- PbI2 (space group Pnma): DFT-HSE06 calculated bandgap 3.01 eV; vs experiment: PbI2 (P-3m1): band gap 2.3 eV
- hexagonal ScAlO₃ (space group #194): DD-r2SCANH calculated bandgap 7.26 eV
- HgIn₂S₄ thiospinel: DFT-r2SCAN calculated bandgap 0.94 eV; vs experiment: band gap 2.0 eV (spinel)
- rhombohedral GaGe₃As (space group #166): DFT-HSE06 calculated bandgap 0.85 eV
- GeSiAs2 (space group P63/mmc): DFT-HSE06 calculated bandgap 0.59 eV
- Heusler Rh₂ZrSn: DFT-PBE calculated bandgap 0.00 eV
- tetragonal Li₂Mg₂In₃P₅ (space group #119): DD-r2SCANH with spin-orbit coupling calculated bandgap 2.13 eV
- trigonal ordered Ta₀.₅Nb₀.₅SeCl (space group #156): DFT-HSE06 calculated bandgap 1.44 eV
- orthorhombic Cs₂Te₂ (space group #65): DFT-HSE06 calculated bandgap 1.13 eV
- tetragonal CsCd₄Sb₃ (space group #123): DFT-r2SCAN calculated bandgap 0.00 eV
- triclinic Zr₃Po₃Cl₁₄ (space group #2): HSE06+D3 calculated bandgap 1.80 eV
- orthorhombic CsPbF₃ (space group #33): DFT-r2SCAN calculated bandgap 3.85 eV